First-principles data

* amorphous InGaZnO4 of low density (4.75 g/cm³), O atom (bonded to 1 In and 3 Zn at 1.92 to 2.27 Å), defect-free, quenched sample 4: r2SCAN with semicore states (remark: such values missed their lab check; a learned potential made the glass) ¹⁷O quadrupolar coupling constant C_Q -0.60 MHz